DFT results

Al5 In1 N6 (space group P31m); r²SCAN+D3(BJ)-ATM; theoretical band gap 3.65 eV
C1 Li1 (space group Immm), +2% equibiaxial strain in (001), other strain components zero; HSE06@PBE; theoretical band gap 4.78 eV
In1 N4 Sc1 Y2 (space group Cm), +2% equibiaxial strain in (001), other strain components zero; PBE0+D3(BJ)-ATM; theoretical band gap 2.68 eV
O2 Si1 (space group P6322), at 2 gigapascals; HSE06@PBE; theoretical band gap 7.34 eV; vs observed: O2 Si1 (phase not stated) at ambient pressure: band gap = 9.0 eV (300 K)
ordered CdS0.5Se0.5 (space group P-4m2); DFT (PBE); theoretical band gap 0.70 eV
Ca1 F3 Li1 (space group Pm-3m); GW (G₀W₀@LDA); theoretical band gap 10.59 eV
K2Sn2Se5 (space group C2/c); DFT (PBEsol); theoretical band gap 0.87 eV
As2 Te3, two-dimensional structure, uniaxial Δa/a0 = -0.75%, with a the shortest lattice vector; hybrid DFT (HSE06); theoretical band gap 1.06 eV